Simulation summary

hybrid DFT (HSE06) gives a neutral Zn-site vacancy in tetragonal IrRh6Zn intermetallic [P4/mmm, tetragonal] (32-atom supercell) a density of states within about 0.4 eV of the Fermi level of 0.698 states/eV per atom.